First-principles data

With GAM, we obtain for the point defect V_{P}⁰ (4-fold site) in rubidium zinc phosphide RbZn4P3 (#166) (32-atom cell, chemical potentials of the pure elements) (remark: doubtful: it includes the strain energy of another functional's geometry) a ΔE_f of 1.69 eV.
With PET-OMat-S+D3(BJ) (machine-learned potential), we obtain for a neutral Se vacancy (site 2 of 6) in ScSb3Se6 (P1) (30-atom cell, from the pure elements) a ΔE_f of 1.81 eV.
With HSE06, we obtain for a neutral Ir vacancy (next to 2 Ir, 8 Nb and 2 Rh) in Nb4Ir3Rh (Pmmm) (32-atom cell, from the pure elements) (remark: doubtful: it includes the strain energy of another functional's geometry) a ΔE_f of 3.72 eV.
With MACE-MPA-0 (machine-learned potential), we obtain for the point defect Cd_{Zn}⁰ in rubidium cadmium zinc sulfide Rb2CdZn2S4 (#12) (36-atom cell, chemical potentials of the pure elements) a ΔE_f of 0.37 eV.
With r²SCAN, we obtain for a neutral Au vacancy (site 1 of 4) in Pd2Au8Al (P-1) (33-atom cell, from the pure elements) a ΔE_f of 0.70 eV.
With PBEsol+D3(BJ), we obtain for the point defect Se_{i}⁰ in calcium lanthanum selenide Ca2LaSe3 (#164) (24-atom cell, chemical potentials of the pure elements) (remark: doubtful: it includes the strain energy of another functional's geometry) a ΔE_f of 0.49 eV.
With r2SCAN+SOC, we obtain for the point defect V_{Zn}⁰ (next to 3 Sn) in BaSrZn2SiSn (#156) (24-atom cell, chemical potentials of the pure elements) (remark: doubtful: it includes the strain energy of another functional's geometry) a ΔE_f of 0.94 eV.
Calculations on the point defect Mo_{Ti}⁰ in Ti-Mo compound TiMo7 (#123) (32-atom cell, Ti-rich growth conditions) with r2SCAN+D3(BJ)-ATM yield a ΔE_f of 0.60 eV.
With PBEsol, we obtain for the point defect V_{Sn}⁰ in Ta-Fe-Sn compound TaFe2Sn (#225) (32-atom cell, chemical potentials of the pure elements) (remark: not the ground state) a ΔE_f of 2.94 eV.
With LDA, we obtain for the point defect Al_{Ga}⁰ (site 1 of 5) in AlGa5AsSb5 (#6) (24-atom cell, chemical potentials of the pure elements) (remark: doubtful: it includes the strain energy of another functional's geometry) a ΔE_f of -0.15 eV.
With PBEsol, we obtain for the point defect V_{Ga}⁰ (next to 1 Ga, 2 S and 1 Se) in a sheet of ordered GaSe0.5S0.5 (32-atom cell, chemical potentials of the pure elements) a ΔE_f of 2.72 eV.
With LDA, we obtain for the point defect H_{i}⁰ in Nb-Cu-Al compound NbCuAl (#107) (27-atom cell, chemical potentials of the pure elements) (remark: doubtful: it includes the strain energy of another functional's geometry) a ΔE_f of -0.34 eV.